{"formula": "Ba₂GaPO₆", "sg": "Pmm2", "case": "in the unit cell of Ba₂GaVO₆", "xc": "vdW-DF-cx", "remark": "doubtful", "DOS within ~0.2 eV of EF [states/eV per atom]": 0.046}
{"formula": "ordered Zr₀.₅Ti₀.₅Se₂", "sg": "Cmmm", "xc": "HSE03", "calculated energy gap [eV]": 0.22}
{"formula": "iron selenide", "case": "2D slab, +1.6% equibiaxial in-plane strain", "xc": "DFT-PBEsol", "remark": "doubtful", "softest optical mode frequency at q = 0 (negative if unstable) [cm-1]": 150.7}
{"formula": "CsLuTi₂O₆", "sg": "Amm2", "case": "under 6 GPa pressure", "xc": "DFT-PBEsol", "CBM effective mass [m0]": 1.42}